First-principles data

According to MACE-MPA-0 (machine-learned potential), Ag<sub>3</sub>Tl<sub>2</sub>BiO<sub>6</sub> in C2/m has a θ<sub>D</sub>^el of 206.4 K.

According to PBEsol, LaPtO4 in P-1 has a θ<sub>D</sub>^el of 283.6 K.